Computed values

Formula & System & Theory & Remark & Mean ΔE_rxn from zero up to this coverage [eV] \\
\hline
clean Si₀.₅Ge₀.₅(100)-p(2×2) with asymmetric dimers after uptake of 6.5 Cl/nm² & reaction Cl(g) → Cl(surface), surface unit cell of 1.23 nm² & RPBE//r²SCAN+rVV10 & r2SCAN+rVV10 missed its lab check on metals; one random arrangement of the alloy & -3.31 \\
initially bare α-Al2O3(1-102), after replacing 6.6 O per nm² by S & reaction O(surface) + 1/2 S2(g) → S(surface) + 1/2 O2(g), 1.22 nm² cell & r²SCAN+rVV10 & not checked against measurements; a rebuilt layer, which a real surface needn't reach & 2.44 \\
W(110) + 7.1 N/nm² (adsorbed on the bare surface) & reaction NH3(g) → N(surface) + 3/2 H2(g), surface unit cell of 0.85 nm² & r²SCAN+rVV10 & this method missed its lab check & -1.03 \\
Br-covered InP(110) at a coverage of 2.7 Br atoms/nm², starting from the clean surface & reaction Br(g) → Br(surface), surface unit cell of 1.47 nm² & r²SCAN+rVV10 & this method missed its lab check on metals; a rebuilt layer, which a real surface needn't reach & -2.99 \\